Calculated properties

ordered Ga0.5Al0.5Sb (C2/m), +2% (001) biaxial strain, out-of-plane dimension fixed by SCAN (remark: doubtful: the k-mesh, or the interpolation on it, may be too coarse) => D(E) averaged from about 0.2 eV below to about 0.2 eV above EF 0.358 states/eV per atom, average Fermi velocity 9.433 10⁵ m/s
TaVN2 (P3m1) by vdW-DF-C09 => D(E) averaged from about 0.2 eV below to about 0.2 eV above EF 0.460 states/eV per atom